rev-vdW-DF2//r2SCAN+rVV10 predicts that the reaction NH3(g) + CH3* → NH2* + CH4(g) (exchange with a surface group; the molecule's H atom bonds to the surface group's C atom, and the rest of the molecule stays on the surface) at a surface Al atom next to Ga on H-precovered GaN(0001), reaction site excepted (θ(H) = 3/4, H adsorbed on a neighbouring Ga atom, in-plane cell area 1.05 nm²) (remark: not checked against measurements) has an activation barrier (from the adsorbed state) of 1.18 eV, a transition-state energy (relative to the separated reactants) of -0.59 eV and a reverse barrier (from the adsorbed products) of 0.71 eV. RPBE//r2SCAN+rVV10 predicts that the reaction O-H* + O-TiI3* → (O)2TiI2* + HI (later ligand exchange; following O-H* + TiI4 → O-TiI3* + HI; the grafted Ti is bonded to one O and one OH of the surface) on hydroxylated anatase TiO2(001), with 4.7 terminal OH per nm² (1.28 nm² cell) (remark: r2SCAN+rVV10 missed its lab check on barriers) has an activation barrier of 0.24 eV, a reverse barrier (from the adsorbed products) of 0.38 eV and an overall barrier (largest rise from any state to a later one, desorption included) of 0.24 eV. HSE06-D3(BJ)//r2SCAN+rVV10 predicts that the etch step *AsH2 + *AsH → *As + AsH3(g) (AsH3 forming from AsH2 and a neighbouring AsH; once the site has reacted with 3 HBr) on clean (110) facet of GaAs (simulation box with 1.35 nm² in-plane area) (remark: not checked against measurements; the initial surface may have a lower form) has an activation barrier of 0.56 eV. PBE0-D3(BJ) on r2SCAN+rVV10 geometries gives the reaction Se-Se + CH3OH → Se-OCH3 + H-Se of one molecule with one Se-Se bond in amorphous GeSe2 (at one 2.38 Å bond picked for a low transition state, with the attacked Se bonded to 1 Ge and 1 Se, and the leaving Se to 1 Ge and 1 Se at an angle of 96° to the bond) (remark: barely checked against measurements; a learned potential made the glass; probably about 0.2 eV too low, to judge by coupled cluster on molecules; a higher saddle may lie on the way) an activation barrier (from the molecule's lowest state beside the bond) of 2.15 eV. ωB97M-V//r2SCAN+rVV10 predicts that the etch step (*Cl)(*SbH)GaCl2 → the surface without it + GaCl3(g) (GaCl3 leaving; once the site has reacted with 3 HCl) on clean GaSb(110) slab (periodic surface cell, 1.58 nm² in area) (remark: not checked against measurements; no saddle was found) has an activation barrier of 1.45 eV. r2SCAN+rVV10 gives the etch step (*C)3SiF + F(g) → (*C)2SiF2 + *C• (F• breaking the Si-C back bond, from the Si side) on 4H-polytype SiC(0001) with one F atom bonded to each outermost Si (periodic surface cell, 0.98 nm² in area) (remark: this method missed its lab check on barriers; on the hexagonally stacked one of this polytype's two terraces; semilocal DFT tends to lower or remove radicals' barriers) an activation barrier (from the adsorbed state) of 0.39 eV, a transition-state energy (relative to the separated reactants) of 0.31 eV and a reverse barrier of 1.87 eV. r2SCAN+rVV10 gives the reaction O-InEt2* + H2O → O-InEt(OH)* + C2H6 (co-reactant's ligand exchange; following O-H* + InEt3 → O-InEt2* + C2H6; the grafted In is bonded to one O and two OH of the surface) on hydroxylated β-Ga2O3 substrate, (010) face, OH site density 5.8 nm^-2 (terminal) and 5.8 nm^-2 (bridging) (slab model with a 1.37 nm² lateral cell) (remark: this method missed its lab check on barriers; a higher saddle may lie on the way; a lower path may exist; the saddle covers only a later part of the step) an activation barrier (from the adsorbed state) of 0.91 eV and a transition-state energy (relative to the separated reactants) of 0.09 eV. ωB97M-V//r2SCAN+rVV10 gives the ligand transfer F* + HBr → Br* + HF, which hands Br to a top Al atom (originally bonded to 6 F) on α-AlF3(01-12) at its sixfold site (1.92 nm² cell) (remark: r2SCAN+rVV10 missed its lab check on barriers; a higher saddle may lie on the way; a lower path may exist) an activation barrier (from the adsorbed state) of 1.12 eV, a transition-state energy (relative to the separated reactants) of 0.27 eV, a reverse barrier (from the adsorbed products) of 1.38 eV and an overall barrier (largest rise from any state to a later one, desorption included) of 1.44 eV. RPBE//r2SCAN+rVV10 gives the etch step (*O)2SiF2 + HF(g) → (*O)SiF3 + *OH (HF breaking the Si-O back bond; once the site has reacted with 1 HF) on amorphous SiO2 with 1.4 × 10¹⁴ free OH groups/cm² (central Si with r(Si–F) = 1.58, 1.58 Å and r(Si–O) = 1.59, 1.61 Å before reaction, scissile bond 1.59 Å, A_cell = 1.45 nm²) (remark: r2SCAN+rVV10 missed its lab check on barriers; one patch of a glass that a learned potential made; one site of one small amorphous model; the surface is metastable, as it has a lower form) an activation barrier (from the adsorbed state) of 1.09 eV, a transition-state energy (relative to the separated reactants) of 1.13 eV and an overall barrier (largest rise from any state to a later one) of 1.13 eV. r2SCAN+rVV10 gives the etch step (*NH)2(*O)Si(OH) + HCl(g) → (*NH)2SiCl(OH) + *OH (HCl breaking the Si-O back bond) on amorphous Si2N2O surface with 1.7 NH2/nm², 3.4 OH/nm² and 3.4 NH/nm² (central Si with r(Si–O) = 1.62, 1.66 Å and r(Si–N) = 1.70, 1.73 Å before reaction, scissile bond 1.66 Å, A_cell = 1.18 nm²) (remark: this method missed its lab check on barriers; a higher saddle may lie on the way; a proton is already shared or passed in the adsorbed state; its edge-sharing tetrahedra may be unusually reactive; one patch of a glass that a learned potential made; one site of one small amorphous model; the saddle covers only a later part of the step; the surface is metastable, as it has a lower form) an activation barrier (from the adsorbed state) of 1.79 eV. r2SCAN+rVV10 predicts that the ligand transfer F* + TiBr4 → Br* + TiFBr3, which hands Br to a top Li atom (originally bonded to 5 F) on LiF(100) (1.18 nm² cell) (remark: this method missed its lab check on barriers; a lower path may exist; the products lie above the transition state; the saddle covers only part of the step) has an activation barrier (from the start of the path) of 0.13 eV, a transition-state energy (relative to the separated reactants) of -0.32 eV and an overall barrier (largest rise from any state to a later one, desorption included) of 0.64 eV. ωB97M-V//r2SCAN+rVV10 gives the reaction Al(CH3)3(g) → Al(CH3)2* + CH3* (dissociative adsorption) at two atoms of one trimer (bare As and bare As) on InAs (111)B (clean, 2x2 reconstruction) (slab model with a 1.92 nm² lateral cell) (remark: r2SCAN+rVV10 missed its lab check on barriers) an activation barrier (from the adsorbed state) of 1.45 eV, a transition-state energy (relative to the separated reactants) of 0.71 eV and an overall barrier (largest rise from any state to a later one) of 1.45 eV. HSE06-D3(BJ)//r2SCAN+rVV10 gives the etch step SF4(g) → F (on 1 Ge) + SF3 (on 1 Ge) (SF4 breaking its S-F bond) on bare Ge(111), with adatoms and rest atoms (2×2) (simulation box with 1.66 nm² in-plane area) (remark: not checked against measurements) an activation barrier (from the adsorbed state) of 0.15 eV, a transition-state energy (relative to the separated reactants) of -0.21 eV, a reverse barrier of 2.00 eV and an overall barrier (largest rise from any state to a later one) of 0.15 eV. rev-vdW-DF2 on r2SCAN+rVV10 geometries gives the reaction Ti-O + NH3 → Ti-NH2 + H-O of one molecule with one Ti-O bond in amorphous SrTiO3 (at one 1.83 Å bond picked as typical, with the attacked Ti bonded to 5 O, and the leaving O to 2 Ti and 2 Sr at angles of 90°, 94° and 129° to the bond) (remark: barely checked against measurements; a learned potential made the glass; other bonds change too; probably about 0.2 eV too low, to judge by coupled cluster on molecules; the search is unsure in glasses with a metal; includes the molecule's move from another atom, where it may react more easily; the attacked bond doesn't fully break) an activation barrier (from the molecule's lowest state beside the bond) of 1.02 eV. rev-vdW-DF2//r2SCAN+rVV10 predicts that the ligand transfer F* + SiFCl3 → Cl* + SiF2Cl2, which hands Cl to a top Zr atom (originally bonded to 6 F) on (100) face of β-ZrF4 (periodic surface cell, 1.54 nm² in area) (remark: r2SCAN+rVV10 missed its lab check on barriers) has an activation barrier (from the adsorbed state) of 0.97 eV, a transition-state energy (relative to the separated reactants) of 0.48 eV, a reverse barrier (from the adsorbed products) of 0.82 eV and an overall barrier (largest rise from any state to a later one, desorption included) of 0.97 eV. HSE06-D3(BJ)//r2SCAN+rVV10 predicts that the etch step H(g) → H (on its neighbour Si), with the surface's Si-Si parted (the first reaction of H• near the Si-Si back bond of (*GeCl)(*Si)2SiCl) on 2×1-reconstructed Si0.5Ge0.5(100) surface, one Cl per dimer atom (near the site: one Si atom starts bonded to Si at 2.36, Si at 2.36, Si at 2.39, Ge at 2.41 Å, 1.22 nm² cell) (remark: this method missed its lab check on barriers; another bond may react more easily; one random arrangement of the alloy; semilocal DFT tends to lower or remove radicals' barriers; the saddle may be that of another motion) has an activation barrier (from the adsorbed state) of 0.05 eV, a transition-state energy (relative to the separated reactants) of 0.02 eV, a reverse barrier of 0.98 eV and an overall barrier (largest rise from any state to a later one) of 0.05 eV.